First-principles data

LiNdOS in P4/nmm was studied in DFT-PBE (remark: 4f moments left out), where its total magnetic moment per atom equals 0.00 μB per atom.

spinel LiTi₂O₄ in Fd3̄m, No. 227 was studied in DFT-PBEsol, where its ΔHf equals -2.94 eV atom⁻¹.

monoclinic CoCrVO₅ in C2/c, No. 15 was studied in r2SCAN+U, where its largest atom-resolved magnetic moment equals 2.58 μ_B, its μ0M equals 0.00 T and its lowest energy among non-FM spin configurations, referenced to FM equals -18.5 meV per magnetic atom.

tetragonal LiFe₃O₂F₆ in P4̄2₁m, No. 113 was studied in r2SCAN+U, where its calculated smallest direct gap equals 0.98 eV.

SrAl2Se4 in I422 was studied in DFT-HSE06, where its calculated band-gap energy equals 4.04 eV.

rhombohedral AuVS₂ in R3̄m, No. 166 was studied in DFT-r2SCAN, where its total magnetic moment per atom equals 0.00 μB per atom.

monoclinic Cs₂AuO₂I in P2₁/m, No. 11 was studied in DFT-r2SCAN, where its volume per atom equals 34.7 A^3/atom.

Within a test of r2SCAN's magnetic order (no splitting calculated), monoclinic Ba₂Mn₂As₂O in C2/m, No. 12 is found to have an average altermagnetic splitting ⟨ΔE⟩ from HSE06 of 0.000 eV.

Within DFT-HSE06, monoclinic Pr₄Co₂O₉ in P2, No. 3 (remark: 4f levels left out) is found to have a Heyd–Scuseria–Ernzerhof (HSE06) energy gap Eg of 2.64 eV.

orthorhombic Mg₃Ni₅Ga₂H₃ in Amm2, No. 38 was studied in DFT-r2SCAN, where its volume per atom equals 10.7 A^3/atom.

Within r2SCAN+rVV10, TlLuMg3S5 in P21/m is found to have a calculated smallest direct gap of 2.02 eV.

Within DFT-r2SCAN, orthorhombic RbNb₂O₄ in Cmm2, No. 35 is found to have a volume per atom of 15.2 A^3/atom.